First-principles data

compound & case & functional & initial-state Bader charge of Ir (no core hole) [e] & QTAIM charge of Ir in the presence of the core hole, including the hole's charge [e] \\
\hline
(2×2)-O_fcc/Ir(111) at θ_O = 0.25 & surface Ir atom (bonded to H and 9 Ir; 1.2 Å below the adsorbate-free surface's top heavy atom) beside intact adsorbed C2H6, surface coverage 0.98 nm⁻² & r2SCAN on r2SCAN+rVV10 geometries & -0.02 & -0.18 \\